At the optB88-vdW//r²SCAN+rVV10 level, the reaction N-H* + Mo(NtBu)2(NMe2)2 → N-Mo(NtBu)2(NMe2)* + HNMe2 (Mo(NtBu)2(NMe2)2 = bis(tert-butylimido)bis(dimethylamido)molybdenum) at a full inhibitor layer of acetylacetone (enol) (bound by Hacac + NH2* → C5H7O2* + NH3; 3.4 per nm²), less one molecule per cell, on non-crystalline Si3N4 with 4.3 surface NH2 and 4.3 surface NH per square nanometer (1.16 nm² surface unit cell) (remark: not checked against measurements; from a constrained structure, not a true saddle; its edge-sharing tetrahedra may be unusually reactive; one patch of a glass that a learned potential made; the slab has a lower form) shows a transition-state energy referenced to the reactants at infinite separation of 2.14 eV and an inhibitor-induced shift in transition-state energy (inhibited minus uninhibited surface, each at its best site) of 2.71 eV. At the rev-vdW-DF2 level, the loss of one I atom from adsorbed MoI2 to the Mo(110) surface, leaving MoI* and I*, at an oxygen precoverage of 6.2 atoms per nm² (1.12 nm² surface supercell) (remark: the layer rearranges into a higher form than its reference, and a lower one may exist) shows a molybdenum-iodine distance in the activated complex (bond being broken) of 3.29 Å, an abs(ν_imag) at the TS, rigid slab of 32 cm-1, a Q_ads^TS (Bader, net) of -0.57 e and a ZPVE correction to the forward barrier height of -0.01 eV. At the ωB97M-V//ωB97X-D3(BJ) level, the gas-phase dissociation NEtMe2⁺ → NMe2 + C2H5⁺ (parent molecule: ethyldimethylamine) (remark: not checked against measurements) shows a 0 K dissociation energy of 3.65 eV. According to HSE, the Σ11 (332)[1-10] symmetric tilt grain boundary in diamond-cubic Ge (remark: not checked against measurements; may depend on the cell's size) has an excess energy of the grain boundary per unit area of 0.363 J/m2. At the HSE level, NiYGe (No. 62) (relaxed using the r2SCAN functional, b the shortest axis and c the longest) shows an areal ballistic conductance for transport normal to the (001) plane of 0.376 ×10¹⁵ S/m², an areal ballistic conductance for transport normal to the (100) plane of 0.425 ×10¹⁵ S/m², an areal ballistic conductance for transport normal to the (010) plane of 0.589 ×10¹⁵ S/m², an areal ballistic conductance for transport normal to the (110) plane of 0.547 ×10¹⁵ S/m², an areal ballistic conductance for transport normal to the (101) plane of 0.408 ×10¹⁵ S/m² and an areal ballistic conductance for transport normal to the (011) plane of 0.553 ×10¹⁵ S/m². According to optB88-vdW//rev-vdW-DF2, CHC* → C2* + H* on N/Ti-terminated TiN(100) (remark: not checked against measurements) has a ΔEr (each adsorbed species calculated separately) of 1.47 eV. At the r²SCAN+rVV10 level, the reaction Hf-O + H2 → Hf-H + H-O of one molecule with one Hf-O bond in amorphous HfO2 network (for one 2.2 Å Hf–O linkage taken as typical, its target Hf having 8 bonds to O and its leaving O bridging 3 Hf at 103° and 144° to the linkage, with the molecule at the site before reaction) (remark: a learned potential made the glass) shows a Bader charge on Hf at the site of attack of 2.68 e, an AIM charge on the departing oxygen atom of -1.30 e, a Bader charge on the attacking H atom of the molecule of -0.08 e and a net atomic charge of the transferred H from Bader analysis of 0.07 e. At the LC-ωPBE-D3(BJ)/SMD//B3LYP-D4 with no outer waters level, the aqueous conversion of [MoO3F(H2O)]⁻ (distorted trigonal bipyramidal, singlet) to [MoO2F(OH)2]⁻ (square pyramidal, singlet) (balanced by liquid water) (remark: not checked against measurements) shows a standard Gibbs free energy change at 25 °C of 4.5 kJ mol⁻¹. According to HSE06 + Boltzmann transport with a constant relaxation time, Au2Y (No. 139) (crystal structure from r2SCAN) (remark: the same calculation in r2SCAN missed its lab check on Hall coefficients for a constant mean free path; the mean Hall coefficient's sign depends on the scattering that is assumed) has an ordinary low-field Hall coefficient RH for B ∥ a at 295 K (negative for electrons) of -3.35 ×10⁻¹⁰ m³/C, a weak-field ordinary Hall constant at 295 K for a c-axis field (positive if hole-like) of 1.41 ×10⁻¹⁰ m³/C and an ordinary Hall effect (OHE) coefficient averaged over orientations at 295 K (weak field, negative for electrons) of -1.76 ×10⁻¹⁰ m³/C. At the LAK on r²SCAN geometries level, a Zn atom (neighbours O at 1.92, 1.95 and 2.06 Å; H at 1.73 Å; nearest metal Zn at 2.83 Å; 1.73 Å from the defect) at an O vacancy holding one H (charge +1; as H on metal; the missing O was bonded to 3 In and 1 Zn; nearest metals Zn at 2.0 Å, In at 2.2 Å, In at 2.2 Å, In at 2.7 Å and Zn at 3.3 Å) in amorphous In-Zn oxide (In:Zn = 1:1) (remark: such values missed their lab check; a learned potential made the glass) shows a QCC C_Q for Zn-67 of 19.5 MHz and an electric-field-gradient (EFG) asymmetry η of 0.74. According to transition-state theory on r²SCAN+rVV10, the reaction Mg-O-H* + HfCl4 → Mg-O-HfCl3* + HCl (next cycle's ligand exchange; following O-H* + MgCp2 → O-Mg(C5H5)* + CpH and then O-Mg(C5H5)* + H2O → O-Mg(OH)* + CpH; the grafted Mg is bonded to two O and one OH of the surface) on hydroxylated α-cristobalite SiO2(101) with 4.9 single silanols per nm² (surface cell area 1.63 nm²) (remark: this method missed its lab check on barriers; other bonds change too; the products lie above the transition state; the reference surface relaxed to a lower form) has a log10 k (s⁻¹) for barrier crossing from the adsorbed state, 100 °C of -11.2, a log10 k (s⁻¹) for barrier crossing from the adsorbed state, 200 °C of -6.0, a log10 k (s⁻¹) for barrier crossing from the adsorbed state, 300 °C of -2.5 and a log10 k (s⁻¹) for barrier crossing from the adsorbed state, 400 °C of -0.1. According to LAK + Boltzmann transport with a constant mean free path, PbAu2P2 (No. 63) (structure optimized with r2SCAN, axes chosen so that b > c > a) (remark: not checked against measurements) has a three-axis average of the transverse orbital MR at a field-mean free path product of 100 T nm of 1.7 %, a three-axis average of the transverse orbital MR at a field-mean free path product of 1000 T nm of 38 %, an orbital LMR at B × MFP = 100 T nm (mean of three axes) of 0.69 % and an orbital LMR at B × MFP = 1000 T nm (mean of three axes) of 12 %. At the r²SCAN level, wurtzite AlN with In on 33.3% of the cation sites (stress-free, one quasi-random Al32In16N48 cell, single domain) (remark: not checked against measurements) shows an elastic modulus C11 of 326 GPa, an elastic modulus C12 of 127 GPa, an elastic modulus C13 of 102 GPa, an elastic modulus C33 of 331 GPa and an elastic modulus C44 of 90 GPa. At the transition-state theory on r²SCAN+rVV10 level, one Kr atom in a-SiOCN containing 11 at.% H (Si40O40N18C10H14 cell) (bottleneck ring of one model cell (11 Si, 2 C, 2 N, 7 O), center-to-nearest-atom distance 2.29 Å in the undisturbed glass, minimum contact distance 2.47 Å (Kr···H)) (remark: not checked against measurements; the glass is a bond-switching model; may hold only below about 10^4 Pa; uncertain by an order of magnitude or more; a real film may be far more permeable) shows a cell-specific log10 permeability (mol/(m s Pa), dilute gas, T = 25 °C) of -23.7. According to GGA-PBEsol, the Σ35 (513)[11-2] symmetric tilt grain boundary in fcc Au (remark: the same calculation in r2SCAN missed its lab check) has an excess energy of the grain boundary per unit area of 0.531 J/m2. At the LAK + defect scattering theory level, a niobium substitutional on aluminum (Nb_Al) in ruthenium aluminide (No. 221) (remark: not checked against measurements) shows a dρ_0/dc (c → 0) of 4.31 μΩ cm per at.%. According to r²SCAN, an O atom (bonded to 2 Ga and 1 Zn; 3.54 Å from the defect) at an O vacancy (charge +2; the missing O was bonded to 2 In and 1 Ga; nearest metals Ga at 2.2 Å, In at 2.5 Å, In at 2.6 Å, Ga at 3.1 Å and In at 3.4 Å) in amorphous phase of In-Ga-Zn-O with 1:4:1 cation stoichiometry (remark: such values missed their lab check; a learned potential made the glass) has a ¹⁷O quadrupolar coupling constant C_Q of 4.97 MHz and an electric-field-gradient (EFG) asymmetry η of 0.31. According to r²SCAN+rVV10//rev-vdW-DF2, the reaction Ni(tmeda)Cl2* → Ni(CH3N(CH2)CH2CH2N(CH3)CH3)Cl2* + H* on Al/Ni-terminated NiAl(110) precovered with 12.2 Al per nm² (1.64 nm² cell, tmeda: tetramethylethylenediamine) (remark: the same calculation in rev-vdW-DF2 missed its lab check on clean surfaces' barriers; an adsorbed state may be short-lived; it may split as it lands; only an estimate, as no saddle converged; may be bound too weakly, as this method favours another spin) has an ETS − EIS, with the adsorbed reactant as initial state of 0.85 eV. According to r²SCAN+rVV10, the 180° domain wall on (10-10) in wurtzite AlP (the zigzag inversion boundary IDB*, at +3% biaxial strain across the polar axis) (remark: this method missed its lab check) has a normal expansion at the domain wall, δ⊥ of 6 pm. According to GGA-PBEsol, WC-type tantalum nitride (crystal structure from r2SCAN) (remark: its Fermi surface is small, so slight doping could change this greatly) has a ρλ along the a axis at constant λ of 156 ×10⁻¹⁶ Ω m², a (ρ₀λ)_c, constant mean free path of 272 ×10⁻¹⁶ Ω m² and a resistivity-mean free path product ρλ in the constant-λ approximation (from the orientationally averaged conductivity) of 182 ×10⁻¹⁶ Ω m². At the HSE06 on r²SCAN geometries level, a Ga atom (bonded to 4 O at 1.81 to 1.92 Å) in a-InGaZnO4 obtained at a quenching rate of 3 K ps⁻¹ (defect-free, melt-quenched sample 1) (remark: such values missed their lab check; a learned potential made the glass; the sign means little, as η is near 1) shows a ⁷¹Ga NMR quadrupolar coupling parameter C_Q of 14.5 MHz. At the rev-vdW-DF2 level, the band of the antisymmetric deformation of CH3 bonded to Si (6 modes per cell) at the reacting site after the step Si-H* + SiMe3(NMe2) → Si-SiMe3* + HNMe2 on 2×1-reconstructed (100) face of silicon with one hydrogen atom chemisorbed on every dimer atom (1.2 nm² supercell) (remark: not checked against measurements; the product may have lower forms) shows an infrared intensity per cell for polarization perpendicular to the surface of 7.9 km/mol. According to r²SCAN+rVV10//rev-vdW-DF2, the CH3-covered Si-terminated (10-11) surface of hexagonal MoSi2 (1.07 nm² surface supercell) (remark: not checked against measurements; the surface itself rearranges; at best metastable in rev-vdW-DF2; may be far too high, as forms that rebuild the surface were set aside) has an average E_ads at 13.1 adsorbates/nm², negative for exothermic adsorption of -1.51 eV. According to LDA, (Zn, Zr)-codoped w-AlN with Zn on 8.33% and Zr on 8.33% of cation sites ((0001) film, +1% biaxial strain, one Al40Zn4Zr4N48 SQS) (remark: not checked against measurements) has a longitudinal acoustic velocity along c (open circuit) of 9.23 km/s. At the PBE0-D3(BJ)//ωB97X-D3(BJ) level, the reactant complex of the gas-phase ligand exchange Al(CH3CH(CH3)O)(CH3)2 + AlCl3 → Al(CH3CH(CH3)O)(CH3)Cl + Al(CH3)Cl2 (singlet) (remark: not checked against measurements) shows an enthalpy relative to the separated reactants at 298 K of -227.9 kJ mol⁻¹. According to r²SCAN+rVV10, sphalerite-type Ga0.75Sc0.25N with La occupying 12.5% of the cation sublattice (relaxed lattice parameters and positions (zero stress), one Ga30Sc12La6N48 SQS, no configurational averaging) (remark: not checked against measurements) has an a-axis length of 4.708 Å. According to r²SCAN on rescaled PBEsol geometries, a free-standing 2.2 nm thick (111) film of cobalt (No. 225) (11-layer slab at 300 K, current in the [1-21] direction) (remark: not checked against measurements) has a conductance per unit width in the ballistic limit of 31.1 G₀/nm, a ballistic electrical conductance divided by cross-section area of 1.08 ×10¹⁵ S/m², a specific ballistic conductance (G/A) divided by its bulk value of 0.853, a conductivity relative to bulk at the same constant relaxation time of 0.856 and a ratio of majority-spin to total ballistic conductance of 49 %. At the r²SCAN+rVV10 level, the band of the bend of OH bonded to two Al (mixed with the symmetric N-C stretch of CH3 bonded to N; rock of CH3 bonded to N; the higher in wavenumber of 2 such; 2 modes per cell) at the reacting site after the step O-H* + SiMe2(NMe2)2 → O-SiMe2(NMe2)* + HNMe2 on (0001)-oriented α-Al2O3 with a hydroxylated surface (15.3 bridging OH sites/nm²) (1.4 nm² supercell) (remark: the product may have lower forms) shows a contrib. of named motion to band of 49 %. At the r²SCAN level, an O atom (bonded to 4 In; 2.69 Å from the defect) at an O vacancy holding two H (charge +2; as one H on metal and a hydroxyl; the missing O was bonded to 4 In; nearest metals In at 2.1 Å, In at 2.2 Å, In at 2.3 Å, In at 2.3 Å and In at 3.4 Å) in amorphous phase of In-Ga-Zn-O with 10:1:1 cation stoichiometry (remark: not checked against measurements; a learned potential made the glass; without the cell's charged background, about 0.2 eV higher per unit of positive charge; with the core hole its sign may differ) shows an initial-state contribution to the O 1s binding energy shift from the average over O atoms in the defect-free film of 0.08 eV and an initial-state ΔBE(O 1s) vs. the same atom without the defect of 0.41 eV. At the r²SCAN-D4//ωB97X-D3(BJ) level, the formation of the SnH2(SiH3)⁺/H⁻ ion pair in electron collisions with free SnH3(SiH3) molecules (remark: not checked against measurements) shows a minimum energy thermochemically required for the reaction at 0 K of 9.66 eV. At the optB88-vdW//r²SCAN+rVV10 level, the reaction O-H* + HfCl4 → O-HfCl3* + HCl on amorphous Si2N2O with surface coverages of 1.7 nm⁻² for NH2, 3.4 nm⁻² for OH and 3.4 nm⁻² for NH (1.18 nm² surface unit cell) (remark: not checked against measurements; its edge-sharing tetrahedra may be unusually reactive; one patch of a glass that a learned potential made; the slab has a lower form) shows a reaction energy including product desorption, relative to the separated reactants of -0.45 eV. According to B2GP-PLYP-D3(BJ)//ωB97X-D3(BJ), gaseous BH2(NH3) (name: amminedihydridoboron) (remark: not checked against measurements) has a vertical ionization energy of 6.06 eV, an adiabatic ionization potential of 5.55 eV, an adiabatic electron affinity EA_ad (anion fragments into a weakly bound complex) of 1.46 eV and a VDE of the anionic complex of weakly interacting fragments of 1.31 eV.